formula, symmetry, system, functional, remark, result
MnY2Mg3, P4/mmm, -, r2SCAN, doubtful: it relaxed to a cell whose proportions differ from the given one's by over 8%, bulk modulus 45 GPa
CdAg6Al, P-6m2, -, PBEsol, -, formation energy -0.07 eV/atom
SnAg2MgSe4, I-42m, -, PBEsol, without LO-TO splitting, highest zone-center phonon 274 cm-1
Ag2SbAlSe4, I-4, -, LDA, -, volume 26.2 Å³/atom
titanium nitride, Pm-3m, -, r2SCAN, without LO-TO splitting, highest zone-center phonon 513 cm-1
SnCa2Se2S, Imm2, -, LDA, -, bulk modulus 60 GPa
PtNb3N, Pmmm, -, r2SCAN, -, formation energy -0.72 eV/atom
AlGa4As3Sb2, R3m, -2.4% biaxial strain parallel to (10-10), PBEsol, -, calculated band gap 0.00 eV
Ru3FeSi4, Im-3m, -, RPA@r²SCAN, -, formation energy -0.47 eV/atom
CaBa3Se4, Pm-3m, -, PBEsol, -, formation energy -2.00 eV/atom
barium pernitride, I4/mmm, -, PBEsol, -, "resistivity times mean free path, ρλ (in the basal plane) 14.56 10⁻¹⁶ Ω m²; resistivity times mean free path, ρλ (along c) 7.034 10⁻¹⁶ Ω m²"
Sn2Hf, I4/mcm, -, r2SCAN, -, volume 25.9 Å³/atom